Computed values

Within r2SCAN on r2SCAN+rVV10 geometries, a surface Ti atom (bonded to 5 N, and to Cl of the adsorbate; 0.1 Å below the adsorbate-free surface's top heavy atom) beside the adsorbed product of the step AlMe2Cl → AlMeCl* + Me* on bare TiN(100) (coverage 0.86 per nm²) (remark: the program warned about the relaxation's electronic state; the product may have lower forms) is found to have a net Bader charge of the titanium atom in the ground state of 1.85 e and a Bader charge on Ti in the core-hole state, including the charge of the hole of 1.47 e.